Computed values

- bismuth selenide chloride (BiSeCl) (P3m1): r²SCAN+D3(BJ) minimum optical phonon frequency ω_min at the Γ point (imaginary modes negative) 93.46 cm^-1